At the DD-PBE0 on HSE06 geometries level, the Cu_{Hf} defect in monoclinic HfO2 (P21/c, #14) (charge +1, spin 1, about C1 symmetry, nucleus: Hf with 7 O at 2.06 to 2.17 Å, 4.44 Å from the atom with the most spin) (remark: hardly checked against measurements for such a metal; a lower, rearranged state exists; the ground state is unsure; the isotropic part lacks core polarization) shows an isotropic ¹⁷⁷Hf hyperfine coupling a of -11.6 MHz and an axial ¹⁷⁷Hf hyperfine coupling b (A∥ = a + 2b) of 0.33 MHz.

According to DD-PBE0 on HSE06 geometries, the B_{Si} defect in zircon-type HfSiO4 (charge +1, spin 1, about C2v symmetry, nucleus: Hf with 8 O at 2.11 to 2.28 Å, 3.99 Å from the atom with the most spin) (remark: a lower, rearranged state exists; the isotropic part lacks core polarization) has an isotropic ¹⁷⁷Hf hyperfine coupling a of -4.76 MHz and an axial ¹⁷⁷Hf hyperfine coupling b (A∥ = a + 2b) of 0.47 MHz.

At the HSE06 level, interstitial O in HfZrO4 (Pc) (polar orthorhombic phase, Hf and Zr in alternate (001) planes, charge -1, spin 1/2, about C1 symmetry, nucleus: Hf with 7 O at 2.06 to 2.22 Å, 2.07 Å from the atom with the most spin) (remark: this charge is never the stable one; the isotropic part lacks core polarization) shows an isotropic ¹⁷⁷Hf hyperfine coupling a of -11.5 MHz and an axial ¹⁷⁷Hf hyperfine coupling b (A∥ = a + 2b) of -0.45 MHz.